{"compound": "CuSnO₂ (copper tin oxide)", "space_group": "C2/m", "system": "(010) biaxial strain, ε∥ = -4.5%, ε⊥ = 0", "method": "HSE06+D3(BJ)", "magnetic moment [μB per atom]": 0.00}
{"compound": "intermetallic Sc₂Au₂Cd₃", "space_group": "R3̄m", "system": "-2.4% (0001) biaxial strain", "method": "AM05", "density of states within about 0.2 eV of the Fermi level [states/eV per atom]": 0.494}